Simulation summary

We ran transition-state theory with Eckart tunneling on ωB97M-V//ωB97X-D3(BJ) on the gas-phase ligand exchange Rh(acac)(cod) + SiH2I2 → Rh(cod)I + SiH2IOC(CH3)(CHC(CH3)(O)) (acac: acetylacetonate, cod: 1,5-cyclooctadiene) (remark: not checked against measurements) and found that its log10 of the rate constant in cm³ molecule⁻¹ s⁻¹ (100 °C, high-pressure limit) is -22.3, its log10 of the rate constant in cm³ molecule⁻¹ s⁻¹ (200 °C, high-pressure limit) is -21.2, its log10 of the rate constant in cm³ molecule⁻¹ s⁻¹ (300 °C, high-pressure limit) is -20.4 and its log10 of the rate constant in cm³ molecule⁻¹ s⁻¹ (400 °C, high-pressure limit) is -19.9. When an O atom (bonded to 2 In and 1 Ga; to 2 In, 1 Ga and 1 Zn without the defect; 2.52 Å from the defect) at an O vacancy with one H 4.1 Å away (charge -1; as H on metal; the missing O was bonded to 2 Ga and 1 Zn; the metals nearest to the vacant site are In at 2.0 Å, In at 2.1 Å, In at 2.4 Å, Ga at 2.8 Å and Ga at 3.5 Å) in non-crystalline InGaZnO4 is calculated with LAK on r2SCAN geometries (remark: such values missed their lab check; a learned potential made the glass; it may ionize in a larger cell; metals trap two of the electrons, and in HSE06 such forms are almost never as stable as charge +1), the quadrupole coupling C_Q of ¹⁷O is 5.11 MHz. We ran r2SCAN on HSE06 geometries on Cu_Zn–Al_Zn in wurtzite OZn (charge +1, spin 1/2, about Cs symmetry, nucleus: Cu with 4 O at 1.92 to 2.18 Å, part of the defect and with the most spin) (remark: transition-metal guests' couplings missed their lab check; much of the isotropic part may be the PAW potential's error; the orbital term is left out, and may be large) and found that its isotropic ⁶³Cu hyperfine coupling a is -219 MHz. We ran LAK on r2SCAN geometries on germanium-doped cubic BN (space group F-43m), 6.25% B-site substitution, 5.3×10²¹ cm⁻³ (neutral dopants in a periodic supercell, undoped r2SCAN lattice parameters, without SOC) (remark: the same calculation in HSE06 missed its lab check) and found that its optical effective mass of the electrons is 0.481 m_e and its unscreened plasma energy is 3.91 eV. We ran PW6B95-D3(BJ)//ωB97X-D3(BJ) on the reaction of Co(CH2CHCH2)(CO)3 with H2O2 to form Co(OOH)(CO)3 and CH3CHCH2 in the gas phase (remark: the same calculation in ωB97M-V missed its lab check on transition metals' reaction enthalpies) and found that its reaction enthalpy at 298 K is 10.9 kJ/mol. We ran ωB97X-D3(BJ) on the transition state for the gas-phase ligand-exchange reaction Ti(C2H5)Cl3 + Zn(C2H5)2 → Ti(C2H5)2Cl2 + Zn(C2H5)Cl (reaction path with 2S+1 = 1) and found that its Zn-Cl distance (forming bond) is 2.48 Å and its Zn-Cl Mayer bond order (forming bond) is 0.35. When Hf_Al–Hf_Al in theta-Al2O3 (charge +1, spin 1/2, on the Al site with 6 O at a mean 1.93 Å and the Al site with 6 O at a mean 1.93 Å, about Cs symmetry, nucleus: Al with 6 O at 1.84 to 2.01 Å, 3.01 Å from the atom with the most spin, mean of 2 alike) is calculated with PBEsol on HSE06 geometries (remark: the isotropic part lacks core polarization), the isotropic ²⁷Al hyperfine coupling a is 15.6 MHz and the axial ²⁷Al hyperfine coupling b (A∥ = a + 2b) is 0.58 MHz. When the O atom (of those within 4 Å) whose 1s level changes most at an O vacancy (charge 0) in non-crystalline In–Ga–Zn oxide with [In]:[Ga]:[Zn] = 1:2:1 is calculated with LAK on r2SCAN geometries (remark: such values missed their lab check; a learned potential made the glass; some sites include a lasting rearrangement of the glass), the size of the quadrupole coupling C_Q of ¹⁷O (mean over 32 sites) is 4.61 MHz, the size of the quadrupole coupling C_Q of ¹⁷O (lowest of 32 sites) is 1.66 MHz, the size of the quadrupole coupling C_Q of ¹⁷O (highest of 32 sites) is 6.97 MHz, the scatter (1σ) of the size of the quadrupole coupling C_Q of ¹⁷O (over 32 sites) is 1.25 MHz, the size of the quadrupole coupling C_Q of ¹⁷O (mean over the 7 sites where it's bonded to 2 Ga and 1 Zn) is 5.14 MHz and the size of the quadrupole coupling C_Q of ¹⁷O (mean over the 3 sites where it's bonded to 2 In and 1 Ga) is 4.71 MHz. When Hf on Si's site in beta-Si3N4 in P63/m (charge -2) is calculated with DFT-PBEsol (remark: its small supercell probably lowers the symmetry), the distance from Hf to N (the 2 nearest N) is 2.00 Å, the stretching force constant between Hf and N (the 2 nearest N) is 16.6 eV/Å², the distance from Hf to N (the 3rd nearest N) is 2.03 Å, the stretching force constant between Hf and N (the 3rd nearest N) is 16.3 eV/Å², the distance from Hf to N (the 4th nearest N) is 2.09 Å and the stretching force constant between Hf and N (the 4th nearest N) is 10.7 eV/Å². We ran optB86b-vdW on r2SCAN geometries on vacancy-assisted Mg migration in RhSi in Pnma (Si-site species + V_Si pair, cell setting b < a < c, chemical-potential range cut off by elemental precipitation or spontaneous vacancies, stability against other compounds not imposed) (remark: the same calculation in r2SCAN missed its lab check; diffusion in real samples may be far faster) and found that its activation energy of diffusion with equilibrium vacancies (Rh-rich) is 2.24 eV and its activation energy of diffusion with equilibrium vacancies (Si-rich) is 3.81 eV. We ran harmonic transition-state theory on optB88-vdW//rev-vdW-DF2 on the decomposition of SiH3N(CH3)2* to SiH2N(CH3)2* + H* over silicon-terminated tetragonal WSi2(112) with preadsorbed oxygen (12.9 atoms/nm²) (surface cell area 1.24 nm²) (remark: the same calculation in rev-vdW-DF2 missed its lab check on clean surfaces' barriers; the surface itself rearranges; may include a further rebuilding of the surface; any barrier to entering the layer is left out; may be too fast, as any rise to the separated fragments isn't counted) and found that its log10 of the reaction probability per collision from the gas (300 °C, if the layer doesn't block it) is -4.4. When non-crystalline W72B18N10 (structure obtained by quenching the liquid) is calculated with DFT-PBEsol (remark: a learned potential made the glass), the typical distance from N to the nearest N is 3.06 Å, the typical distance from N to the nearest B is 2.96 Å, the typical distance from N to the nearest W is 2.03 Å, the typical distance from B to the nearest B is 2.19 Å, the typical distance from B to the nearest W is 2.23 Å and the typical distance from W to the nearest W is 2.64 Å. When gaseous CS2 (name: carbon disulfide) is calculated with binary-encounter-Bethe (BEB) theory on G0W0 levels//ωB97X-D3(BJ) (remark: not checked against measurements), the electron energy at the peak of the ionization cross section is 64 eV. We ran DFT (LDA) on polar orthorhombic (Pca21) HfO2 with La on 6.25% of the cation sites and compensating vacancies on 1.56% of the O sites (clamped to the polar phase's (001) plane at -1% biaxial strain, in its own lowest orientation, one quasi-random Hf30La2O63 cell) (remark: not checked against measurements) and found that its calculated band gap (counting any defect levels) is 3.50 eV. We ran DD-RSH-CAM on Ni_i in α-As2Te3 (remark: a lower state may be missing; a further charge may be stable; this method missed its lab check) and found that its lowest stable charge is 0.00 e. When V_Al–F_i in Al in Fm-3m is calculated with DFT-PBEsol (remark: not checked against measurements), the formation energy relative to that of F's most stable site is 0.00 eV.